1. PtPdSi2 (P21/m, #11), (101) face: r2SCAN surface energy 1.45 J/m²
2. Sc2Se3 (Pnma, #62), (010) face: r²SCAN+rVV10 (remark: may be polar) surface energy 0.87 J/m²
3. SrKN4 (I41/amd, #141), (101) face: r²SCAN+rVV10 surface energy 0.45 J/m²
4. IrFe3 (P4/mmm, #123), (211) face: r2SCAN surface energy 2.73 J/m²
5. CuMg2AlSe4 (Pmn21), (120) surface: r2SCAN surface energy 0.45 J/m²
6. PdK2Se2 (Immm, #71), (011) face: r²SCAN+rVV10 surface energy 0.37 J/m²
7. ZrHf4C4 (P-1, #2), (110) face: r2SCAN surface energy 2.57 J/m²
8. InAg2Mg (Fm-3m, #225), (210) face: r2SCAN surface energy 0.90 J/m²
9. BaV3O8 (P21/m), (10-1) surface: r2SCAN surface energy 0.46 J/m²
10. AuNiRb2O4 (Amm2, #38), (001) face: r2SCAN surface energy 0.31 J/m²
11. W5Nb (Cmmm, #65), (100) face: r²SCAN+rVV10 surface energy 3.71 J/m²
12. B1 AlN, (100) face: r2SCAN surface energy 1.54 J/m²
13. ordered ZnSe0.5S0.5 (P-4m2, #115), (112) face: r2SCAN surface energy 0.47 J/m²
14. Mg2Y6BaO12 (P-6, #174), (10-11) face: r2SCAN (remark: perhaps lowered by a distortion) surface energy 1.17 J/m²
15. ordered Mg0.5Cd0.5Se (Pmn21, #31), (122) face: r²SCAN+rVV10 surface energy 0.56 J/m²
16. BaTeS3 (Pnma, #62), (110) face: r²SCAN+rVV10 surface energy 0.41 J/m²
17. ScCuBa2O4 (P4/mmm, #123), (100) face: r2SCAN surface energy 0.96 J/m²
18. Pt3NdB (P4mm, #99), (111) face: r2SCAN surface energy 1.35 J/m²
19. SnIn2MgAs4 (I-42m, #121), (102) face: r²SCAN+rVV10 surface energy 0.74 J/m²
20. β-TiAl2O5, (011) face: r2SCAN surface energy 0.98 J/m²
21. Al4CO4 (Cmc21), (010) surface: r2SCAN surface energy 1.46 J/m²
22. CuTb2KSe4 (Cmcm, #63), (011) face: r2SCAN surface energy 0.55 J/m²
23. Ir3MoHf4 (I4/mmm, #139), (100) face: r2SCAN surface energy 2.17 J/m²
24. SrMo2O2(P2O7)2 (P21/c), (001) surface: r2SCAN surface energy 0.82 J/m²
25. TaLuO4 (P2/c, #13), (11-1) face: r2SCAN surface energy 1.03 J/m²
26. Ga2Sm2Te (R-3m, #166), (10-17) face: r²SCAN+rVV10 surface energy 1.19 J/m²
27. PtNi4La (Cmmm, #65), (201) face: r2SCAN surface energy 1.81 J/m²
28. Pd3La2Si (R-3m, #166), (11-23) face: r2SCAN surface energy 0.92 J/m²
29. Zr3La2CaSr2O12 (P1, #1), (010) face: r2SCAN surface energy 1.21 J/m²
30. Pd6Mg2P (Immm, #71), (013) face: r2SCAN surface energy 1.34 J/m²
31. In5Ni2Sc4 (P2/m, #10), (100) face, no spin: r2SCAN surface energy 1.10 J/m²
32. Cd6PtO8 (Fm-3m), (110) surface: r2SCAN surface energy 1.51 J/m²